r²SCAN+D3(BJ) gives SrHfSi2O7 (No. 63) a conduction-band effective mass of 0.46 m0.

OFR2 gives ZnY2O4 (No. 227) a conduction-band effective mass of 0.34 m0.

HLE16 predicts that ordered Sn0.1Si0.9 (No. 44) (remark: doubtful) has a conduction-band effective mass of 0.32 m0.

LAK predicts that Al4P3As (Pmm2) has a conduction-band effective mass of 0.33 m0.

DFT-r2SCAN predicts that Cs6OSe2 (P-3m1) has a conduction-band effective mass of 0.39 m0.

DFT-HSE06 predicts that ZnSiO3 (No. 161) has a conduction-band effective mass of 0.34 m0.

TASK predicts that Sn3Mg3Se5Te (No. 156) has a conduction-band effective mass of 0.76 m0.

DFT-PBEsol predicts that Pb3Zn3Se5Te (No. 156) has a conduction-band effective mass of 0.74 m0.

SCAN+rVV10 predicts that Al2Ge4O11 (No. 2) has a conduction-band effective mass of 0.42 m0.

DFT-PBEsol predicts that CaZnTa2N2O4 (No. 121) has a conduction-band effective mass of 0.41 m0.

DFT-PBEsol predicts that Rb4Au4Se3S (Imm2) has a conduction-band effective mass of 0.37 m0.

N12 predicts that BaMg2As2O8 (No. 148) has a conduction-band effective mass of 0.48 m0.